Simulation summary

compound, symmetry, functional, valence-band separation E_v1 − E_v2 [eV]
Cd3(AsO4)2, P21/c, DFT-r2SCAN, 0.00
SmO2H2Br, P21/m, r2SCAN+rVV10, 0.05
C14H10N6, P-1, r2SCAN+rVV10, 0.14
Sm2Sn2O7, Fd-3m, DFT-r2SCAN, 0.00
C12H14N4O5, P-1, r2SCAN+rVV10, 0.00
SbNH3F6, C2/c, r2SCAN+rVV10, 0.00
C4N2S2BrCl, Pnma, r2SCAN+rVV10, 0.00
Ra3Na4P4, Immm, r2SCAN+rVV10, 0.01
Ba6Ca6MgC13O39, R3, DFT-r2SCAN, 0.15
Al3Na4Ge3O12Cl, P-43n, DFT-r2SCAN, 0.00
C14H16N2O5S, P-1, r2SCAN+rVV10, 0.09
Rb2CeBr4F2, C2/m, r2SCAN+rVV10, 0.23
Na4BiIn3O8, R-3m, DFT-r2SCAN, 1.67
PbFrF5, Imma, DFT-r2SCAN, 0.06
K3ScP2, Ibam, r2SCAN+rVV10, 0.43
WNa2Te4O12, C2/c, DFT-r2SCAN, 0.00